| Formula | Symmetry | Case | Theory | Remark | Energy of formation [eV/atom] |
|---|---|---|---|---|---|
| Ge4Se7O | P1 | - | r2SCAN meta-GGA | - | -0.40 |
| monoclinic Al8RuOs2Fe | No. 6 | - | DFT-LDA | doubtful: it includes the strain energy of another functional's geometry | -0.44 |
| orthorhombic Cu2AuLa | No. 63 | - | r2SCAN meta-GGA | - | -0.41 |
| cubic Hg3BeS4 | No. 215 | - | r2SCAN meta-GGA | - | -0.41 |
| monoclinic In3BiSb2Te9 | No. 8 | atomically thin sheet, number of layers: 1 | BEEF-vdW | doubtful: it includes the strain energy of another functional's geometry | -0.15 |
| monoclinic InCuBa3 | No. 12 | - | r2SCAN meta-GGA | - | -0.20 |
| Zr2Ta3C5 | R-3m | - | DFT (PBEsol) | - | -0.83 |
| cubic InScFr2Cl6 | No. 225 | - | HSE06 hybrid DFT | - | -1.96 |
| monoclinic Sn8PdAgNi4 | No. 12 | - | MACE-MPA-0 (machine-learned potential) | - | -0.22 |
| monoclinic ordered In0.375Ga0.625P0.5As0.5 | No. 8 | - | r2SCAN meta-GGA | - | -0.41 |
| VIrCoAl | F-43m | - | HSE06 hybrid DFT | doubtful: it includes the strain energy of another functional's geometry | -0.84 |
| Ba3As | R-3m | - | DFT (PBEsol) | - | -0.60 |